{"formula": "MoN3TaW", "sg": "#146", "case": "neutral Ta on the Mo site, 24-atom supercell, referenced to the pure elements", "xc": "revTPSS", "remark": "doubtful: it includes the strain energy of another functional's geometry", "formation energy [eV]": -1.76}
{"formula": "MoS4Ta", "sg": "#187", "case": "neutral Ta on the Mo site, 24-atom supercell, referenced to the pure elements", "xc": "optB88-vdW", "remark": "doubtful: it includes the strain energy of another functional's geometry", "formation energy [eV]": -0.49}
{"formula": "GeO8Si2Ti", "sg": "#71", "case": "neutral vacancy on the O sublattice (next to 2 Si and 1 Ti), 36-atom supercell, referenced to the pure elements", "xc": "DFT-r2SCAN", "formation energy [eV]": 6.16}
{"formula": "AlCNbTi", "sg": "#187", "case": "neutral vacancy on the C sublattice, 32-atom supercell, referenced to the pure elements", "xc": "DFT-PBEsol", "formation energy [eV]": 3.24}
{"formula": "ordered InP0.5Sb0.5", "sg": "#156", "case": "neutral vacancy on the P sublattice, 36-atom supercell, referenced to the pure elements", "xc": "DFT (LDA)", "remark": "doubtful: it includes the strain energy of another functional's geometry", "formation energy [eV]": 2.17}
{"formula": "C6Ta5Zr", "sg": "#164", "case": "neutral vacancy on the C sublattice (site 1 of 3), 48-atom supercell, referenced to the pure elements", "xc": "DFT-r2SCAN", "formation energy [eV]": 0.86}
{"formula": "GeSi11", "sg": "#8", "case": "neutral vacancy on the Si sublattice (site 3 of 11), 36-atom simulation cell, Si-rich chemical potentials", "xc": "MACE-MPA-0 (machine-learned potential)", "formation energy [eV]": 2.75}
{"formula": "ordered Hg0.75Zn0.25Se0.5Te0.5", "sg": "#1", "case": "neutral vacancy on the Hg sublattice (next to 1 Se and 3 Te), 32-atom supercell, referenced to the pure elements", "xc": "DFT-PBEsol", "formation energy [eV]": 1.49}
{"formula": "Ag3Pd", "sg": "Pm-3m", "case": "neutral Pd vacancy, 32-atom cell, Ag-rich", "xc": "DFT-PBE", "formation energy [eV]": 0.75}
{"formula": "C3Nb2Ta", "sg": "#139", "case": "neutral C on the Nb site, 30-atom supercell, referenced to the pure elements", "xc": "DFT-PBE", "formation energy [eV]": 7.58}
{"formula": "K2PtH6", "sg": "Fm-3m", "case": "neutral K vacancy, 36-atom cell, from the pure elements", "xc": "SevenNet-0 (machine-learned potential)", "formation energy [eV]": 1.99}
{"formula": "S8SnTi3", "sg": "#164", "case": "neutral native S interstitial, 36-atom supercell, referenced to the pure elements", "xc": "r2SCAN+rVV10", "remark": "doubtful: it includes the strain energy of another functional's geometry", "formation energy [eV]": 1.69}
{"formula": "Ag", "sg": "Fm-3m", "case": "neutral Ag interstitial, 27-atom cell, from the pure elements", "xc": "EAM (force field)", "formation energy [eV]": 4.78}
{"formula": "InAl2AsSb2", "sg": "I-4m2", "case": "neutral In interstitial, 30-atom cell, from the pure elements", "xc": "SevenNet-0 (machine-learned potential)", "formation energy [eV]": 1.60}
{"formula": "GeP", "case": "neutral vacancy on the P sublattice (site 3 of 3) in a sheet, 36-atom simulation cell, Ge-rich chemical potentials", "xc": "DFT-PBE", "remark": "doubtful", "formation energy [eV]": 1.66}
{"formula": "C2TaW", "sg": "#25", "case": "neutral vacancy on the Ta sublattice, 32-atom supercell, referenced to the pure elements", "xc": "DFT-PBEsol", "formation energy [eV]": 5.43}